| Crystal | System | Functional | Remark | +4/+2 transition level above the VBM of bixbyite In2O3 [eV] |
|---|---|---|---|---|
| complex of one oxygen vacancy and one added nitrogen atom near the boundary between an amorphous Al2O3 film and bixbyite-phase In2O3(001) | 7.3 Å from interface 1, on the bixbyite In2O3 side | DFT (r2SCAN) | one site in one model; the defect moves or rebonds away from this site; an unsure charge correction; the same calculation in HSE06 missed its lab check | 0.55 |